Simulation summary

[DFT-LDA] trigonal SrMn2Sb2 (P-3m1) (remark: not the ground state): magnetic moment = 0.95 μB/atom